Calculated properties

| compound | space group | theory | Re(ε) at 633 nm | imaginary part of the dielectric constant at a wavelength of 633 nm |
|---|---|---|---|---|
| SrRuRhB2 | I-4m2 | DFT (r2SCAN) | 9.1 | 10 |
| CuIrS4 | P2_1/c | DFT (r2SCAN) | 5.2 | 13 |
| LaIrGa | Pnma | DFT (r2SCAN) | 1.2 | 18 |
| ScTiC2 | P6_3/mmc | DFT (r2SCAN) | 7.5 | 14 |
| Ca2AuSi | P2_1/m | DFT (r2SCAN) | -3.7 | 15 |
| HfTi2Ag | P4/mmm | DFT (r2SCAN) | -8.5 | 25 |
| La2Cu2Ga3 | Cmcm | DFT (r2SCAN) | -0.71 | 19 |
| Ca2PdCu3Sb4 | P-4m2 | DFT (r2SCAN) | 6.1 | 7.0 |
| Ni3Cu2Zn4 | C2/m | DFT (r2SCAN) | -7.9 | 13 |
| PrPt4In | F-43m | DFT (r2SCAN) | 7.6 | 29 |
| La5Cu2Zn5 | C2/m | DFT (r2SCAN) | -10 | 15 |
| Hf2Pd3CuAl2 | P3m1 | DFT (r2SCAN) | 6.5 | 10 |